Simulation summary

Within TASK, Cs2MoOF5 (space group I4mm) (-3.6% biaxial strain in the (001) plane, other dimensions held) is found to have a calculated band-gap energy of 1.60 eV.
L12 InPt3 was studied in SG4, where its N(E) within ~0.2 eV of E_F equals 0.745 states/eV per atom and its Fermi velocity averaged over the Fermi surface equals 3.963 10⁵ m/s.
magnesium metastannate (space group R3c) was studied in DFT-r2SCAN, where its stiffness matrix element C33 equals 289.1 GPa, its stiffness matrix element C44 equals 103.3 GPa, its isotropic Poisson ratio (VRH) equals 0.263, its speed of sound (longitudinal, polycrystalline) equals 7.378 km s⁻¹, its speed of sound (shear waves, polycrystal) equals 4.185 km s⁻¹ and its elastic Debye temperature θ_D equals 620.6 K.
Al2Ga2SbAs3 (space group Pmm2) (+1.5% biaxial strain in the (001) plane, other dimensions held) was studied in DD-RSH-CAM, where its calculated band-gap energy equals 1.18 eV.
Fe2CaSiP (space group I4mm) was studied in DFT-PBEsol, where its N(E) within ~0.2 eV of E_F equals 0.809 states/eV per atom, its G_VRH equals 88.91 GPa, its VRH-averaged elastic modulus E equals 214.3 GPa, its stiffness matrix element C11 equals 261.9 GPa, its stiffness matrix element C12 equals 79.50 GPa and its stiffness matrix element C13 equals 69.19 GPa.
Within DFT-PBEsol, Au2Cu (space group I4/mmm) is found to have an electron-phonon resistivity at 300 K of 3.2 uOhm cm.
TiPtCu4 (space group F-43m) was studied in DFT-PBEsol, where its lowest ω_opt(Γ) (< 0 if imaginary) equals 78.54 cm^-1.
Within HISS, Al2Pt2LaB (space group P4/mmm) is found to have a N(E) within ~0.2 eV of E_F of 0.410 states/eV per atom.